Formula & Space group & Case & Theory & Remark & Result & measured \\
\hline
rhombohedral W$_3$TaO$_9$F$_3$ & #155 & - & r2SCAN & the magnetic order is undecided & magnetization M 0.00 μB per atom & - \\
hexagonal In$_2$SrAs$_2$ & #194 & - & r2SCAN & - & mass per unit volume 5.44 g/cm³; energy relative to competing phases -62 meV per atom; cohesive energy per atom 3.27 eV/atom; D(E$_F$) 0.00 per eV per atom & - \\
monoclinic V$_2$TiO$_6$ & #12 & - & r²SCAN+U, with HSE06's ε∞ & - & highest optical phonon frequency for q → 0 including the nonanalytic term 1034 cm-1; greatest of the three principal refractive indices 2.36 & - \\
orthorhombic BeLa$_2$O$_4$ & #62 & - & r2SCAN & - & rigidity modulus 47 GPa; Young's modulus of elasticity 124 GPa & - \\
cubic La$_3$SrTe$_4$ & #221 & - & r²SCAN, for the best-conducting or the mean polarisation & above a zero of ε1 at 1.89 eV that is too damped to count & lowest plasmon resonance energy (max-conductivity or avg. polarization) 6.92 eV & - \\
C15 TaV2 & Fd-3m & - & r²SCAN+rVV10 & - & K$_0$ 212 GPa & bulk modulus 194 GPa (C15, 298 K) \\
rhombohedral Sn$_3$RhCo$_3$Ge$_3$Te$_6$ & #148 & temperature: 300, bands: hse06, carriers: electrons, doping: 19 & phonons at Γ and the response to a field (r²SCAN) & - & static dielectric constant used in AMSET 30.5; effective polar-optical-phonon (POP) energy 24 meV & - \\
hexagonal CrTaGe & #189 & - & r2SCAN & - & rigidity modulus 91 GPa; Young's modulus of elasticity 229 GPa & - \\